We ran G0W0 with the Bethe-Salpeter equation (from r²SCAN) on C28H2O10N28S4 (space group C2/m) and found that its calculated optical energy gap from BSE on top of G0W0 is 3.59 eV, its lowest direct excitonic transition energy from G₀W₀ and the Bethe–Salpeter equation is 3.60 eV, its calculated binding energy of the exciton associated with the optical gap is 1.04 eV and its lowest singlet exciton binding energy based on G0W0 quasiparticle energies is 1.04 eV.
When Sr2Th4H13(031) (space group Pmmm) is calculated with r2SCAN, the specific surface energy is 0.84 J m⁻².
We ran r²SCAN+U on SrFe4O7 (space group P6_3/m) and found that its incompressibility is 129 GPa.
When MgSb2S4(001) (space group Cmc2_1) is calculated with r²SCAN+rVV10, the specific surface energy is 0.18 J m⁻².
We ran r²SCAN+DMFT at 600 K with U = 7.1 eV and a fixed double counting, paramagnetic on Fe4CoB3 (space group I4/mcm) (u: 7.1, double counting: fixed, bands: r2scan, kelvin: 600) and found that its energy gap from paramagnetic DMFT is 0.0 eV, its maximum persistent local magnetic moment along one axis in the paramagnetic state (DMFT) is 0.80 μ_B and its highest DMFT-calculated instantaneous local moment along the quantization axis is 1.91 μ_B.
We ran r²SCAN+rVV10 on HfRu2Se6 (space group Pnnm) and found that its volumetric mass density is 7.59 g/cm^3, its signed distance to the hull of all other phases (positive above) is 291 meV/atom, its cohesive energy of the solid is 4.62 eV atom⁻¹ and its D(EF) is 0.30 per eV per atom.
We ran r²SCAN+U on Cu3ZnFe8O16 (space group P-4m2) and found that its average volume per atom is 10.7 Å^3/atom.
We ran r2SCAN on Sr2YF7 (space group P1) and found that its average volume per atom is 14.0 Å^3/atom.
When CaB2TeO6 (space group P-1) is calculated with r2SCAN, the magnetization M is 0.00 μ_B/atom.
When WMnB4 (space group R-3m) is calculated with r2SCAN, the magnetization M is 0.00 μ_B/atom.
We ran derived from G0W0@HSE06 on zinc telluride (space group P4_2/mnm) and found that its ΔEg (G₀W₀ − HSE06) is 0.48 eV.
When Zr2AuIn2 (space group P42/mmc) is calculated with r2SCAN, the magnetization M is 0.00 μ_B/atom.
We ran r2SCAN on MnFeCo (space group Cmcm) and found that its G is 98 GPa and its Young's modulus is 240 GPa.
When Na2AlO(BO3) (space group P21/c) is calculated with r2SCAN, the calculated band gap is 4.28 eV.
We ran r2SCAN on ZnPdScF7 (space group Pmmm) and found that its E_f is -2.68 eV atom⁻¹.
We ran r²SCAN+U on NaMn4FeW2O12 (space group P1) and found that its average volume per atom is 11.4 Å^3/atom.
When Cu2RuS3 (space group Pca2_1) is calculated with r²SCAN+rVV10, the E_f is -0.42 eV atom⁻¹.
When RuSF2 (space group P2_1/c) is calculated with r²SCAN+rVV10, the volumetric mass density is 4.98 g/cm^3, the signed distance to the hull of all other phases (positive above) is 146 meV/atom, the cohesive energy of the solid is 4.23 eV atom⁻¹ and the D(EF) is 0.31 per eV per atom.
When SrCa2In2N4 (space group P2_1/m) is calculated with r2SCAN, the magnetization M is 0.00 μ_B/atom.
When Ti2TaC2 (space group R-3m) is calculated with r2SCAN, the average volume per atom is 12.3 Å^3/atom.
When AgPtAuO2 (space group P2/m) is calculated with r2SCAN, the E_f is -0.37 eV atom⁻¹.
We ran r2SCAN on V2ZnSi3 (space group C2) and found that its magnetization M is 0.03 μ_B/atom.
When Cu6InP3 (space group P3m1) is calculated with r²SCAN+rVV10, the volumetric mass density is 6.44 g/cm^3, the signed distance to the hull of all other phases (positive above) is 42 meV/atom, the cohesive energy of the solid is 3.91 eV atom⁻¹ and the D(EF) is 0.29 per eV per atom.
We ran derived from the RPA on a second structure type (on r²SCAN's orbitals) on magnesium telluride (space group P4/nmm) and found that its absolute value of the energy difference with respect to the NaCl-type structure in the random-phase approximation is 59 meV/atom.
When Sr3Sc2O5Se (space group P4/mmm) is calculated with r2SCAN, the volumetric mass density is 4.65 g/cm^3, the signed distance to the hull of all other phases (positive above) is 27 meV/atom and the cohesive energy of the solid is 6.01 eV atom⁻¹.
We ran r2SCAN on GaTa3N6 (space group Pna2_1) and found that its magnetization M is 0.00 μ_B/atom.
We ran r2SCAN on Cs4LiInSn3 (space group Cc) and found that its average volume per atom is 44.5 Å^3/atom.
When Zr2OSe3 (space group P2_1/m) is calculated with r²SCAN+rVV10, the average volume per atom is 21.8 Å^3/atom.
We ran r²SCAN+U on calcium ferrate(IV) (space group Pnma) and found that its average volume per atom is 10.7 Å^3/atom.
When chromium titanium aluminum carbide (space group P6_3/mmc) is calculated with r2SCAN, the site magnetic moment (max.) is 1.56 μ_B, the saturation magnetisation μ_0M_s is 0.00 T, the magnitude of the spin polarization at the Fermi level is 0.00 % and the E(lowest non-FM order) − E(FM) is -38 meV per magnetic atom.
We ran r2SCAN on NbMnFeAl (space group F-43m) and found that its average volume per atom is 14.5 Å^3/atom.
We ran r2SCAN on Ca2MnV3O6 (space group C2/m) and found that its volumetric mass density is 4.80 g/cm^3, its signed distance to the hull of all other phases (positive above) is 115 meV/atom and its cohesive energy of the solid is 5.69 eV atom⁻¹.